TiSi5C6 in P3m1 was studied in HSE, where its calculated minimum vertical band gap equals 1.982 eV.

Within N12-SX, KRbNaBiF6 in F-43m (cell parameters taken from KRbNaInF6) is found to have a calculated minimum vertical band gap of 6.692 eV.